DFT results

Formula & Space group & System & Theory & Result \\
\hline
Cu5Ge2 & Cmcm & (191) surface plane & r2SCAN & surface energy 1.16 J/m² \\
GaGeSbO6 & P42nm & - & HSE06 & calculated band gap 3.35 eV \\